First-principles data

transition-state theory on rev-vdW-DF2//r2SCAN+rVV10 run on pristine C54-TiSi2(001), reaction [C5H4N]* + HfCl4 → Cl* + [C5H4N]HfCl3* at a full inhibitor layer of pyridine (bound by pyridine → C5H4N* + H*; 3.8 per nm²), less one molecule per cell,, 1.57 nm² cell, gas at 10 Pa (remark: not checked against measurements; from a constrained structure, not a true saddle; the product can fall back, so it assumes a further step that takes 1 s; the slab has a lower form; the top may be a constrained point on the way into the layer; with estimated vibrations) finished: log10 of the site-normalized net reaction rate in s⁻¹ at 150 °C, with competing channels neglected = -15.4, log10 of the site-normalized net reaction rate in s⁻¹ at 250 °C, with competing channels neglected = -15.1, log10 of the site-normalized net reaction rate in s⁻¹ at 350 °C, with competing channels neglected = -14.9
transition-state theory on optB88-vdW//r2SCAN+rVV10 run on bare Ru(0001), reaction [C2H3O2]* + HfI4 → I* + [C2H3O2]HfI3* at a full inhibitor layer of acetic acid (bound by AcOH → C2H3O2* + ½ H2; 7.6 per nm²), 1.57 nm² cell, gas at 10 Pa (remark: not checked against measurements; a chelated product may be lower; a product has no bond to the surface, and might desorb; with estimated vibrations) finished: log10 of the site-normalized net reaction rate in s⁻¹ at 150 °C, with competing channels neglected = -17.8, log10 of the site-normalized net reaction rate in s⁻¹ at 250 °C, with competing channels neglected = -14.6, log10 of the site-normalized net reaction rate in s⁻¹ at 350 °C, with competing channels neglected = -12.4
transition-state theory on optB88-vdW//r2SCAN+rVV10 run on amorphous Si3N4 with 4.3 NH2 and 4.3 NH per nm², reaction N-H* + HfCl4 → N-HfCl3* + HCl at a full inhibitor layer of benzotriazole (bound by benzotriazole + NH2* → C6H4N3* + NH3; 3.4 per nm²), less one molecule per cell,, 1.16 nm² cell, gas at 10 Pa (remark: not checked against measurements; from a constrained structure, not a true saddle; its edge-sharing tetrahedra may be unusually reactive; one patch of a glass that a learned potential made; the slab has a lower form; with estimated vibrations) finished: log10 of the site-normalized net reaction rate in s⁻¹ at 150 °C, with competing channels neglected = -2.3, log10 of the site-normalized net reaction rate in s⁻¹ at 250 °C, with competing channels neglected = -0.2, log10 of the site-normalized net reaction rate in s⁻¹ at 350 °C, with competing channels neglected = -0.2
transition-state theory on HSE06-D3(BJ)//r2SCAN+rVV10 run on methylated a-SiO2 (SiOCH model) with 2.8 Si-CH3 and 1.4 OH per nm², reaction O-H* + Ru(cymene)(chd) → O-Ru(chd)(cymene·H)* (Ru(cymene)(chd) = (1,3-cyclohexadiene)(p-cymene)ruthenium), 1.45 nm² cell, gas at 10 Pa (remark: r2SCAN+rVV10 missed its lab check on sticking probabilities; a lower path may exist; one patch of a glass that a learned potential made; the product can fall back, so it assumes a further step that takes 1 s; the slab may have a lower form; with estimated vibrations) finished: log10 of the site-normalized net reaction rate in s⁻¹ at 150 °C, with competing channels neglected = -16.3, log10 of the site-normalized net reaction rate in s⁻¹ at 250 °C, with competing channels neglected = -16.3, log10 of the site-normalized net reaction rate in s⁻¹ at 350 °C, with competing channels neglected = -16.3, log10 of the site-normalized net reaction rate in s⁻¹ at 450 °C, with competing channels neglected = -16.3